Computed values

When a (001)-oriented surface of C8H6Br2CdN4 [Cmcm, #63] (outermost layer Br, subsurface CdC8N4H6, from the bulk band edges) is calculated with r2SCAN+rVV10, the ionization energy is 7.4 eV.
We ran DD-RSH-CAM on F_Te in Ba2OTe [P4/nmm, #129] and found that its transition level above valence band (+1/0) is 2.96 eV and its transition level below conduction band (+1/0) is 0.25 eV.
When a (110)-oriented surface of Ti4O5 [I4/m, #87] (outermost layer O, subsurface Ti) is calculated with r2SCAN, the work function is 2.7 eV.
We ran DD-RSH-CAM on S vacancy in Mg2SnS4 [Pnma] (site 8d at 0.17 0.5 0.24) (remark: further charges may be stable) and found that its transition level above valence band (+2/0) is 1.57 eV and its transition level below conduction band (+2/0) is 2.31 eV.